Calculated properties

Within r2SCAN+rVV10 + transition-state theory with a kT/h prefactor, a Si dangling bond with three C back bonds near the interface of SiO$_2$ on 4H-SiC{0001} polar faces (0.8 Å into the 4H-SiC from interface 1, the Si face, (0001), of 4H-SiC against SiO2, total charge 0, reaction: Si-Cl + H2O → Si-OH + HCl) (remark: one path at one site in one model; an end point may not be fully relaxed; not checked against measurements) is found to have a log10 of the zero-point-corrected forward rate per second (at 125 °C) of -5.9 and a log10 of the zero-point-corrected forward rate per second (at 400 °C) of 2.0.
a Si dangling bond (backed by two O and one Si) near the interface of SiO2 on Si0.75Ge0.25(110) strained to Si (1.4 Å into the amorphous SiO2 from interface 1, total charge +1, reaction: Si-H + H in a bond of the channel → bare Si + H2) was studied in HISS + transition-state theory with a kT/h prefactor (remark: one path at one site in one model; the same calculation in HSE06 missed its lab check), where its log10 of the zero-point-corrected forward rate per second (at 125 °C) equals -5.8, its log10 of the zero-point-corrected forward rate per second (at 400 °C) equals 2.1, its log10 of the zero-point-corrected reverse rate per second (at 125 °C) equals -3.1 and its log10 of the zero-point-corrected reverse rate per second (at 400 °C) equals 3.7.